Computed values

Task: estimate the r²SCAN+rVV10 result for CrPS$_{4}$ (P$\bar{1}$).
Answer: mean Bader effective charge Q$_{B}$ of Cr 1.40 e, mean Bader effective charge Q$_{B}$ of P 1.66 e and mean Bader effective charge Q$_{B}$ of S -0.76 e

Q: What does r2SCAN give for yttrium zirconium manganese germanide (YZrMn$_{4}$Ge$_{4}$) (P4/mmm)?
A: The mean Bader effective charge Q$_{B}$ of Y is 1.69 e, the mean Bader effective charge Q$_{B}$ of Zr is 1.52 e, the mean Bader effective charge Q$_{B}$ of Mn is 0.40 e and the mean Bader effective charge Q$_{B}$ of Ge is -1.20 e.

Task: estimate the r²SCAN+rVV10 result for thallium silver copper iodide (Tl$_{2}$AgCuI$_{4}$) (I$\bar{4}$2m).
Answer: mean Bader effective charge Q$_{B}$ of Tl 0.60 e, mean Bader effective charge Q$_{B}$ of Ag 0.34 e, mean Bader effective charge Q$_{B}$ of Cu 0.39 e and mean Bader effective charge Q$_{B}$ of I -0.48 e

Q: What does r2SCAN give for intermetallic La$_{3}$Co (Pnma)?
A: The mean Bader effective charge Q$_{B}$ of La is 0.55 e and the mean Bader effective charge Q$_{B}$ of Co is -1.65 e.

Task: estimate the r2SCAN result for intermetallic FrTlPb (Cm).
Answer: mean Bader effective charge Q$_{B}$ of Fr 0.68 e, mean Bader effective charge Q$_{B}$ of Tl -0.29 e and mean Bader effective charge Q$_{B}$ of Pb -0.40 e

Q: What does r2SCAN give for intermetallic Sr$_{2}$Pt$_{2}$Al (Fdd2)?
A: The mean Bader effective charge Q$_{B}$ of Sr is 1.34 e, the mean Bader effective charge Q$_{B}$ of Pt is -1.99 e and the mean Bader effective charge Q$_{B}$ of Al is 1.31 e.

Task: estimate the r²SCAN+rVV10 result for Sc(SH)S (Cmc2$_{1}$).
Answer: mean Bader effective charge Q$_{B}$ of Sc 1.89 e, mean Bader effective charge Q$_{B}$ of H 0.04 e and mean Bader effective charge Q$_{B}$ of S -0.96 e

Q: What does r2SCAN give for intermetallic MnCu$_{3}$ (P6$_{3}$/mmc)?
A: The mean Bader effective charge Q$_{B}$ of Mn is 0.71 e and the mean Bader effective charge Q$_{B}$ of Cu is -0.24 e.

Task: estimate the r2SCAN result for intermetallic CuGa$_{2}$Al$_{6}$ (Immm).
Answer: mean Bader effective charge Q$_{B}$ of Cu -3.04 e, mean Bader effective charge Q$_{B}$ of Ga -2.36 e and mean Bader effective charge Q$_{B}$ of Al 1.29 e

Task: estimate the r2SCAN result for Sr₂LaRuO₆ (P2₁/c).
Answer: mean Bader effective charge Q$_{B}$ of Sr 1.62 e, mean Bader effective charge Q$_{B}$ of La 2.07 e, mean Bader effective charge Q$_{B}$ of Ru 2.15 e and mean Bader effective charge Q$_{B}$ of O -1.24 e

Q: What does r2SCAN give for intermetallic TaRhPt$_{2}$ (P4/mmm)?
A: The mean Bader effective charge Q$_{B}$ of Ta is 1.76 e, the mean Bader effective charge Q$_{B}$ of Rh is -0.33 e and the mean Bader effective charge Q$_{B}$ of Pt is -0.72 e.

Q: What does r2SCAN give for intermetallic Y$_{3}$Mg$_{2}$Ag (P4/mmm)?
A: The mean Bader effective charge Q$_{B}$ of Y is 1.21 e, the mean Bader effective charge Q$_{B}$ of Mg is -0.85 e and the mean Bader effective charge Q$_{B}$ of Ag is -1.93 e.

Q: What does r2SCAN give for LiZnAsO4 (R3)?
A: The mean Bader effective charge Q$_{B}$ of Li is 0.90 e, the mean Bader effective charge Q$_{B}$ of Zn is 1.38 e, the mean Bader effective charge Q$_{B}$ of As is 2.85 e and the mean Bader effective charge Q$_{B}$ of O is -1.28 e.

Task: estimate the r2SCAN result for lanthanum manganese germanide (LaMn$_{6}$Ge$_{6}$) (Amm2).
Answer: mean Bader effective charge Q$_{B}$ of La 1.38 e, mean Bader effective charge Q$_{B}$ of Mn 0.44 e and mean Bader effective charge Q$_{B}$ of Ge -0.67 e

Q: What does r2SCAN give for CrFe (Cmme)?
A: The mean Bader effective charge Q$_{B}$ of Cr is 0.11 e and the mean Bader effective charge Q$_{B}$ of Fe is -0.11 e.

Task: estimate the r²SCAN+U result for Li$_{4}$FeSbO$_{6}$ (C2).
Answer: mean Bader effective charge Q$_{B}$ of Li 0.90 e, mean Bader effective charge Q$_{B}$ of Fe 1.89 e, mean Bader effective charge Q$_{B}$ of Sb 3.01 e and mean Bader effective charge Q$_{B}$ of O -1.42 e

Q: What does r2SCAN give for barium rhodium platinum boride (Ba$_{3}$Rh$_{6}$PtB$_{2}$) (R$\bar{3}$m)?
A: The mean Bader effective charge Q$_{B}$ of Ba is 1.14 e, the mean Bader effective charge Q$_{B}$ of Rh is -0.43 e, the mean Bader effective charge Q$_{B}$ of Pt is -0.96 e and the mean Bader effective charge Q$_{B}$ of B is 0.05 e.

Q: What does r2SCAN give for intermetallic VFeNiRu (Pmmm)?
A: The mean Bader effective charge Q$_{B}$ of V is 1.08 e, the mean Bader effective charge Q$_{B}$ of Fe is 0.18 e, the mean Bader effective charge Q$_{B}$ of Ni is -0.48 e and the mean Bader effective charge Q$_{B}$ of Ru is -0.78 e.

Task: estimate the r²SCAN+U result for magnesium nickel oxide (Mg$_{2}$Ni$_{3}$O$_{8}$) (P6$_{3}$mc).
Answer: mean Bader effective charge Q$_{B}$ of Mg 1.76 e, mean Bader effective charge Q$_{B}$ of Ni 1.56 e and mean Bader effective charge Q$_{B}$ of O -1.03 e

Q: What does r²SCAN+rVV10 give for NbN$_{2}$F$_{5}$ (Imm2)?
A: The mean Bader effective charge Q$_{B}$ of Nb is 3.12 e, the mean Bader effective charge Q$_{B}$ of N is 0.00 e and the mean Bader effective charge Q$_{B}$ of F is -0.63 e.

Q: What does r²SCAN+U give for DyCrTeO6 (P-31c)?
A: The mean Bader effective charge Q$_{B}$ of Dy is 2.33 e, the mean Bader effective charge Q$_{B}$ of Cr is 1.89 e, the mean Bader effective charge Q$_{B}$ of Te is 3.44 e and the mean Bader effective charge Q$_{B}$ of O is -1.28 e.

Task: estimate the r2SCAN result for Na2Tl3OsO6 (C2/m).
Answer: mean Bader effective charge Q$_{B}$ of Na 0.89 e, mean Bader effective charge Q$_{B}$ of Tl 0.75 e, mean Bader effective charge Q$_{B}$ of Os 2.63 e and mean Bader effective charge Q$_{B}$ of O -1.11 e

Q: What does r2SCAN give for intermetallic NbPt$_{3}$Zn$_{2}$ (P4/mmm)?
A: The mean Bader effective charge Q$_{B}$ of Nb is 1.23 e, the mean Bader effective charge Q$_{B}$ of Pt is -0.83 e and the mean Bader effective charge Q$_{B}$ of Zn is 0.63 e.

Task: estimate the r²SCAN+rVV10 result for SrSnTe2 (P4/mmm).
Answer: mean Bader effective charge Q$_{B}$ of Sr 1.46 e, mean Bader effective charge Q$_{B}$ of Sn 0.71 e and mean Bader effective charge Q$_{B}$ of Te -1.09 e

Task: estimate the r2SCAN result for intermetallic Sr$_{2}$Ca$_{6}$RhAu (Fm$\bar{3}$m).
Answer: mean Bader effective charge Q$_{B}$ of Sr 0.65 e, mean Bader effective charge Q$_{B}$ of Ca 1.00 e, mean Bader effective charge Q$_{B}$ of Rh -4.17 e and mean Bader effective charge Q$_{B}$ of Au -3.16 e

Task: estimate the r2SCAN result for strontium zinc silicide (Sr$_{4}$Zn$_{3}$Si$_{5}$) (P$\bar{6}$m2).
Answer: mean Bader effective charge Q$_{B}$ of Sr 1.38 e, mean Bader effective charge Q$_{B}$ of Zn -0.25 e and mean Bader effective charge Q$_{B}$ of Si -0.95 e

Task: estimate the r²SCAN+U result for Rb3Y2PuO6 (C2/m).
Answer: mean Bader effective charge Q$_{B}$ of Rb 0.80 e, mean Bader effective charge Q$_{B}$ of Y 2.17 e, mean Bader effective charge Q$_{B}$ of Pu 2.01 e and mean Bader effective charge Q$_{B}$ of O -1.46 e

Q: What does r²SCAN+rVV10 give for palladium tin sulfide (PdSn$_{4}$S$_{3}$) (Pm)?
A: The mean Bader effective charge Q$_{B}$ of Pd is -0.66 e, the mean Bader effective charge Q$_{B}$ of Sn is 0.93 e and the mean Bader effective charge Q$_{B}$ of S is -1.03 e.

Q: What does r2SCAN give for Y$_{12}$Ge$_{5}$S$_{28}$ (P1)?
A: The mean Bader effective charge Q$_{B}$ of Y is 2.05 e, the mean Bader effective charge Q$_{B}$ of Ge is 1.43 e and the mean Bader effective charge Q$_{B}$ of S is -1.14 e.

Task: estimate the r²SCAN+rVV10 result for C$_{12}$H$_{28}$O$_{4}$P$_{2}$S$_{4}$ (P$\bar{1}$).
Answer: mean Bader effective charge Q$_{B}$ of C 0.13 e, mean Bader effective charge Q$_{B}$ of H 0.03 e, mean Bader effective charge Q$_{B}$ of P 2.97 e, mean Bader effective charge Q$_{B}$ of O -1.35 e and mean Bader effective charge Q$_{B}$ of S -0.73 e

Task: estimate the r²SCAN+rVV10 result for cesium mercury beryllium iodide (Cs$_{2}$HgBe$_{2}$I$_{6}$) (P$\bar{1}$).
Answer: mean Bader effective charge Q$_{B}$ of Cs 0.83 e, mean Bader effective charge Q$_{B}$ of Hg -0.04 e, mean Bader effective charge Q$_{B}$ of Be 1.62 e and mean Bader effective charge Q$_{B}$ of I -0.81 e

Task: estimate the r2SCAN result for Sc3PtCu2In3 (P-62m).
Answer: mean Bader effective charge Q$_{B}$ of Sc 1.56 e, mean Bader effective charge Q$_{B}$ of Pt -1.62 e, mean Bader effective charge Q$_{B}$ of Cu -1.20 e and mean Bader effective charge Q$_{B}$ of In -0.22 e